Within HSE06 hybrid DFT, a (011)-oriented surface of C3 Mg2 in Pnnm (terminated by Mg over C, from the bulk band edges) is found to have a valence band maximum below the vacuum level of 3.85 eV.
Within HSE06 hybrid DFT, a (100)-oriented surface of rock-salt PbSe in Fm3̄m (terminated by PbSe over PbSe, from the bulk band edges) is found to have a valence band maximum below the vacuum level of 4.48 eV.
A (111̄)-oriented surface of B3 Ca5 F1 O9 in Cm (terminated by Ca over O, from the bulk band edges) was studied in HSE06 hybrid DFT, where its valence band maximum below the vacuum level equals 5.58 eV.
A (310)-oriented surface of Ge3 N4 in I4̄3d (terminated by Ge over 2 Ge, from the bulk band edges) was studied in HSE06 hybrid DFT, where its valence band maximum below the vacuum level equals 6.18 eV.
A (102̄)-oriented surface of Gd1 O9 Ta3 in P2₁/m (terminated by 2 O over 2 O and O, from the bulk band edges) was studied in r2SCAN meta-GGA, where its valence band maximum below the vacuum level equals 7.89 eV.
The (001) surface of Zr3N4 in Pnma (ending in N over N, Zr and Zr, from the bulk band edges) was studied in HSE06 hybrid DFT, where its valence band maximum below the vacuum level equals 5.97 eV.
Within HSE06 hybrid DFT, a (110)-oriented surface of As4 Hg1 Mg1 Sn2 in I4̄ (terminated by MgSnAs₂ over HgSnAs₂, from the bulk band edges) is found to have a valence band maximum below the vacuum level of 5.15 eV.
A (110)-oriented surface of eulytine (Bi₄Si₃O₁₂) (terminated by a half-occupied layer of O over a half-occupied layer of Bi, a half-occupied layer of O, Si, 2 O, Bi, O, O, Si, O, O, Bi, 2 O, Si and 2 O, from the bulk band edges) was studied in r2SCAN meta-GGA, where its valence band maximum below the vacuum level equals 6.67 eV.
Within r2SCAN meta-GGA, a (001)-oriented surface of As4 Ge1 Si1 Zn2 in I4̄ (terminated by a half-occupied layer of ZnGe over 2 As, from the bulk band edges) is found to have a valence band maximum below the vacuum level of 4.50 eV.
A (221)-oriented surface of Cr1 F8 Sc2 in C2/m (terminated by F (out of ScF) over CrF (out of CrF₂) and 2 F, from the bulk band edges) was studied in HSE06 hybrid DFT, where its valence band maximum below the vacuum level equals 5.77 eV.
A (100)-oriented surface of Ca1 Sn1 Sr1 in Pnma (terminated by Sr over Ca, from the bulk band edges) was studied in HSE06 hybrid DFT, where its valence band maximum below the vacuum level equals 2.37 eV.
Within HSE06 hybrid DFT, the (101) surface of Ag2InAlTe4 in I-4 (ending in Ag over Te, from the bulk band edges) is found to have a valence band maximum below the vacuum level of 5.49 eV.